{"compound": "PbCa2Cl6", "space_group": "P-31m", "method": "DFT (PBEsol)", "mass per unit volume [g/cm^3]": 3.00}
{"compound": "CdHgMg", "space_group": "Pnma", "method": "DFT (r2SCAN)", "mass per unit volume [g/cm^3]": 8.77, "atomization energy per atom [eV/atom]": 1.20, "electronic density of states at the Fermi level N(EF) [per eV per atom]": 0.323}
{"compound": "Al2Ga2Li", "space_group": "Cmmm", "method": "DFT (r2SCAN)", "mass per unit volume [g/cm^3]": 4.16, "atomization energy per atom [eV/atom]": 2.99, "electronic density of states at the Fermi level N(EF) [per eV per atom]": 0.336}
{"compound": "Ca2(CN2)I2", "space_group": "C2/m", "method": "rev-vdW-DF2", "mass per unit volume [g/cm^3]": 3.50, "energy relative to competing phases [meV per atom]": 15}
{"compound": "tetraberyllium boride (Be4B)", "space_group": "P-3m1", "method": "DFT (r2SCAN)", "mass per unit volume [g/cm^3]": 2.04, "energy relative to competing phases [meV per atom]": 346, "atomization energy per atom [eV/atom]": 3.96, "electronic density of states at the Fermi level N(EF) [per eV per atom]": 0.15, "measured": "Be4B (tetragonal, P4/nmm): density 1.94 g/cm³ (theoretical density)"}
{"compound": "Al4Ca2TeSe7", "space_group": "Pm", "method": "DFT (r2SCAN)", "mass per unit volume [g/cm^3]": 3.91, "atomization energy per atom [eV/atom]": 4.08}
{"compound": "tetragonal Nb4N3", "method": "DFT (r2SCAN)", "mass per unit volume [g/cm^3]": 8.25, "energy relative to competing phases [meV per atom]": 77, "atomization energy per atom [eV/atom]": 6.86, "electronic density of states at the Fermi level N(EF) [per eV per atom]": 0.35, "measured": "NbN0.75 (alloy, γ, I4/mmm): density 8.32 g/cm³ (pycnometric)"}
{"compound": "LaCuZn", "space_group": "P-6m2", "method": "DFT (r2SCAN)", "mass per unit volume [g/cm^3]": 6.86, "energy relative to competing phases [meV per atom]": 20, "atomization energy per atom [eV/atom]": 3.38, "electronic density of states at the Fermi level N(EF) [per eV per atom]": 0.78}
{"compound": "ScNiP", "space_group": "F-43m", "method": "DFT (r2SCAN)", "mass per unit volume [g/cm^3]": 4.96, "energy relative to competing phases [meV per atom]": 137, "atomization energy per atom [eV/atom]": 5.17}
{"compound": "(AsBr3)(BrCl)3", "space_group": "R3", "method": "rev-vdW-DF2", "mass per unit volume [g/cm^3]": 3.46, "energy relative to competing phases [meV per atom]": 129}
{"compound": "SnCu5Sb3", "space_group": "Imm2", "method": "r2SCAN+rVV10", "mass per unit volume [g/cm^3]": 8.23, "energy relative to competing phases [meV per atom]": 78, "atomization energy per atom [eV/atom]": 3.54, "electronic density of states at the Fermi level N(EF) [per eV per atom]": 0.38}
{"compound": "Pd2AgSn", "space_group": "Fm-3m", "method": "DFT (r2SCAN)", "mass per unit volume [g/cm^3]": 10.92, "energy relative to competing phases [meV per atom]": 18, "atomization energy per atom [eV/atom]": 3.96, "electronic density of states at the Fermi level N(EF) [per eV per atom]": 0.36}
{"compound": "cubic magnesium hexafluorozirconate", "method": "DFT (r2SCAN)", "mass per unit volume [g/cm^3]": 3.00, "energy relative to competing phases [meV per atom]": -3, "atomization energy per atom [eV/atom]": 5.55}
{"compound": "Cs3NbO8", "space_group": "I-42m", "method": "DFT (r2SCAN)", "mass per unit volume [g/cm^3]": 4.49, "energy relative to competing phases [meV per atom]": 76, "atomization energy per atom [eV/atom]": 4.14}
{"compound": "Hg3Ga2Te5Cl2", "space_group": "Amm2", "method": "vdW-DF-cx", "mass per unit volume [g/cm^3]": 6.34}
{"compound": "CaPd2Al2", "space_group": "I4/mmm", "method": "DFT (r2SCAN)", "mass per unit volume [g/cm^3]": 5.38, "energy relative to competing phases [meV per atom]": 53, "atomization energy per atom [eV/atom]": 4.27, "electronic density of states at the Fermi level N(EF) [per eV per atom]": 0.42}
{"compound": "Ba2RbI4Cl", "space_group": "I4/mcm", "method": "r2SCAN+rVV10", "mass per unit volume [g/cm^3]": 4.64, "atomization energy per atom [eV/atom]": 3.68}
{"compound": "HfBr2Cl2", "space_group": "P2/c", "method": "r2SCAN+rVV10", "mass per unit volume [g/cm^3]": 4.57, "energy relative to competing phases [meV per atom]": 0, "atomization energy per atom [eV/atom]": 4.32}
{"compound": "Zr2In2Pb5C", "space_group": "R-3m", "method": "DFT (r2SCAN)", "mass per unit volume [g/cm^3]": 9.68, "energy relative to competing phases [meV per atom]": 57, "atomization energy per atom [eV/atom]": 4.07, "electronic density of states at the Fermi level N(EF) [per eV per atom]": 0.44}
{"compound": "Au2BaSb2", "space_group": "P21/m", "method": "r2SCAN+rVV10", "mass per unit volume [g/cm^3]": 9.80, "energy relative to competing phases [meV per atom]": -15, "atomization energy per atom [eV/atom]": 3.76, "electronic density of states at the Fermi level N(EF) [per eV per atom]": 0.36}
{"compound": "Na6HS2F", "space_group": "Fm-3m", "method": "r2SCAN+rVV10", "mass per unit volume [g/cm^3]": 2.22, "energy relative to competing phases [meV per atom]": 46, "atomization energy per atom [eV/atom]": 2.99}
{"compound": "LiAsP2O7", "space_group": "P21", "method": "DFT (PBEsol)", "mass per unit volume [g/cm^3]": 2.88}
{"compound": "YB3O6", "space_group": "C2/c", "method": "r2SCAN+rVV10", "mass per unit volume [g/cm^3]": 3.81, "energy relative to competing phases [meV per atom]": 6, "atomization energy per atom [eV/atom]": 7.05}
{"compound": "Cs2HfCl6", "space_group": "Fm-3m", "method": "DFT (r2SCAN)", "mass per unit volume [g/cm^3]": 3.78, "energy relative to competing phases [meV per atom]": -69, "atomization energy per atom [eV/atom]": 4.07, "measured": "density 3.9 g/cm³ (single crystal)"}
{"compound": "rhombohedral barium cyanamide", "method": "r2SCAN+rVV10", "mass per unit volume [g/cm^3]": 3.77, "energy relative to competing phases [meV per atom]": 77, "atomization energy per atom [eV/atom]": 5.80, "measured": "BaCN2 (orthorhombic, Pn21a or Pnma): density 3.11 g/cm³ (single crystal, X-ray density, X-ray diffraction)"}
{"compound": "BeB2C2", "space_group": "P63/mmc", "method": "DFT (r2SCAN)", "mass per unit volume [g/cm^3]": 2.33, "energy relative to competing phases [meV per atom]": 27, "atomization energy per atom [eV/atom]": 6.41}
{"compound": "Li5SbSe", "space_group": "P4/mmm", "method": "DFT (r2SCAN)", "mass per unit volume [g/cm^3]": 3.12, "energy relative to competing phases [meV per atom]": 38, "atomization energy per atom [eV/atom]": 2.85}
{"compound": "Pt2TiNa3", "space_group": "P4/mmm", "method": "DFT (r2SCAN)", "mass per unit volume [g/cm^3]": 6.25, "energy relative to competing phases [meV per atom]": 40, "atomization energy per atom [eV/atom]": 3.66, "electronic density of states at the Fermi level N(EF) [per eV per atom]": 0.49}
{"compound": "B1 lanthanum antimonide", "method": "DFT (r2SCAN)", "mass per unit volume [g/cm^3]": 6.12, "energy relative to competing phases [meV per atom]": -291, "atomization energy per atom [eV/atom]": 4.77, "electronic density of states at the Fermi level N(EF) [per eV per atom]": 0.06, "measured": "cohesive energy 913 kJ/mol (heats of formation)"}
{"compound": "AgCsO", "space_group": "I4/mmm", "method": "r2SCAN+rVV10", "mass per unit volume [g/cm^3]": 5.42, "energy relative to competing phases [meV per atom]": -45, "atomization energy per atom [eV/atom]": 3.15, "measured": "AgCsO (KAgO type, I-4): density 5.1 g/cm³ (directly measured density)"}
{"compound": "RbCsSeO4", "space_group": "Cmcm", "method": "DFT (r2SCAN)", "mass per unit volume [g/cm^3]": 3.96, "energy relative to competing phases [meV per atom]": 23, "atomization energy per atom [eV/atom]": 3.72}
{"compound": "ZrCrB4", "space_group": "Cmmm", "method": "DFT (PBEsol)", "mass per unit volume [g/cm^3]": 5.84, "electronic density of states at the Fermi level N(EF) [per eV per atom]": 0.30}